Computed values

WMoS3Se, Br substituting for Se in a sheet, 1 in 6 by MACE-MPA-0 (machine-learned potential) => substitution energy 0.5 eV
W2TiMoTe8 (P3m1), neutral Te vacancy (site 2 of 8), 36-atom cell, from the pure elements by r2SCAN+rVV10 => formation energy 2.5 eV
CaIrFeGe2 (I-4m2), Cu substituting for Fe, 1 in 5 by r2SCAN+rVV10 => substitution energy -0.2 eV
trigonal MnNb₂S₄Se₂ (P3m1) by PBEsol+DMFT (remark: not the ground state) => largest lasting moment of a d shell in the paramagnet 2.867 μB, largest instantaneous moment of a d shell 3.178 μB
Y2CoAl (P4/mmm) by PBEsol => lowest optical phonon at the zone centre (negative if imaginary) 108.0 cm⁻¹
A15 Mo3Sn (Pm-3n), Y substituting for Sn, 1 in 8 by HSE12s => density of states within about 0.4 eV of the Fermi level 0.468 states/eV per atom
Tl2PtCl6 (Fm-3m) by HSE06 => calculated band gap 3.0 eV
tetragonal Ca₂Pt₃CuAs₄ (calcium platinum copper arsenide) (P4̄m2), neutral copper antisite on the arsenic site (CuAs) (site 1 of 3), 30-atom cell by r2SCAN => density of states within about 0.4 eV of the Fermi level 0.383 states/eV per atom